Within ωB97X-D3(BJ), an intermediate of the gas-phase ligand exchange Ni(EtCp)2 + Al(CH3)3 → Ni(EtCp)(CH3) + Al(EtCp)(CH3)2 (triplet, with both the old and the new bonds) is found to have a Al-C distance (bond that the reaction forms) of 2.18 Å and a Al-C Mayer bond order (bond that the reaction forms) of 0.72.
the product complex of the gas-phase ligand exchange Pt(CH3)2(cod) + AlH(CH3)2 → PtH(CH3)(cod) + Al(CH3)3 (singlet; cod: 1,5-cyclooctadiene) was studied in ωB97X-D3(BJ), where its Al-C distance (bond that the reaction forms) equals 1.98 Å and its Al-C Mayer bond order (bond that the reaction forms) equals 1.01.
Within ωB97X-D3(BJ), the activated complex in the gas-phase protolytic reaction between Al(C2H5)2(OH) and H2O that yields Al(C2H5)(OH)2 and C2H6 (reaction path with 2S+1 = 1) is found to have a Al-C distance (breaking bond) of 2.11 Å, a Al-C Mayer bond order (breaking bond) of 0.68, a H-O distance (breaking bond) of 1.18 Å, a H-O Mayer bond order (breaking bond) of 0.54, a Al-O distance (forming bond) of 1.89 Å and a Al-O Mayer bond order (forming bond) of 0.64.
the gas-phase ligand exchange NiCp(NO) + Al(CH3)3 → Ni(CH3)(NO) + Al(CH3)2Cp was studied in ωB97X-D3(BJ), where its Al-C distance (reacting bond in the second reactant) equals 1.96 Å, its Al-C Mayer bond order (reacting bond in the second reactant) equals 1.05 and its Hirshfeld charge on the Al in the second reactant equals 0.59 e.
Within ωB97X-D3(BJ), the transition state for the gas-phase ligand-exchange reaction Ti(CH3)Cl3 + Al(C2H5)3 → Ti(C2H5)Cl3 + Al(C2H5)2(CH3) (step 2 of 2 on the singlet surface) is found to have a Al-C distance (bond that the reaction forms) of 1.97 Å and a Al-C Mayer bond order (bond that the reaction forms) of 1.03.
an intermediate of the gas-phase ligand exchange YCp3 + AlCl3 → YCp2Cl + AlCpCl2 (singlet state, old and new bonds both present) was studied in ωB97X-D3(BJ), where its Al-C distance (bond that the reaction forms) equals 2.03 Å and its Al-C Mayer bond order (bond that the reaction forms) equals 0.91.